r2SCAN+rVV10 gives RuAl(110) slab, initially bare, with H surface coverage of 4.0 atoms per square nanometre (1.00 nm² slab cell) (remark: from a provisional projection; r2SCAN+rVV10's magnetism here may be an artefact) a mean ICOHP of the intact back bonds to Al before the modification (surface Ru bonded to 1 H of the added atoms) of -1.94 eV and a mean ICOHP of the intact back bonds to Al after the modification (surface Ru bonded to 1 H of the added atoms) of -1.86 eV.